1. ordered Hf0.5Zr0.5O2 [Pc, monoclinic], gallium-for-hafnium substitution neighboring a lanthanum-for-hafnium substitution, polar orthorhombic phase, Hf and Zr in alternate (001) planes, charge -1, spin 1/2, about C1 symmetry, nucleus: Hf with 7 O at 2.07 to 2.19 Å, 2.13 Å from the atom with the most spin: hybrid DFT (HSE06) (remark: this charge is never the stable one; the isotropic part lacks core polarization) isotropic ¹⁷⁷Hf hyperfine coupling a -11.9 MHz, axial ¹⁷⁷Hf hyperfine coupling b (A∥ = a + 2b) -0.37 MHz
2. o-HfO2 [Pca2_1, orthorhombic], tantalum-for-hafnium substitution neighboring an yttrium-for-hafnium substitution, charge -1, spin 1/2, about C1 symmetry, nucleus: Hf with 7 O at 1.99 to 2.25 Å, 3.93 Å from the atom with the most spin: PBEsol on HSE06 geometries (remark: hardly checked against measurements for such a metal; the electron may be partly the host's own; the isotropic part lacks core polarization) isotropic ¹⁷⁷Hf hyperfine coupling a 9.91 MHz, axial ¹⁷⁷Hf hyperfine coupling b (A∥ = a + 2b) 0.61 MHz
3. HfSiO4 [I41/amd], F on O's site next to a vacancy of O, charge 0, spin 1/2, about Cs symmetry, nucleus: Hf with 7 O at 2.08 to 2.27 Å, 2.98 Å from the atom with the most spin: DD-PBE0 on HSE06 geometries (remark: hardly checked against measurements for such a metal; this charge is never the stable one; the orbital term is left out, and may be large; the isotropic part lacks core polarization) isotropic ¹⁷⁷Hf hyperfine coupling a 46.0 MHz, axial ¹⁷⁷Hf hyperfine coupling b (A∥ = a + 2b) 2.67 MHz